compound  symmetry  case  method  computed lowest direct bandgap [eV]  lab value
BAl2P2As  I-4m2, tetragonal  -  DFT-PBEsol  0.673  -
3C-SiC  F-43m  at 3 GPa  GW (G0W0@PBE)  5.641  SiC (cubic, F-43m) at ambient pressure: smallest direct gap = 6.0 eV (300 K)
rhombohedral LaAlO3  R-3c  -  HSE06@PBE  5.786  band gap = 5.6 eV (perovskite)
B1 ZnO  -  -  revTPSS  2.123  ZnO (P63mc): band gap = 3.3 eV (298 K)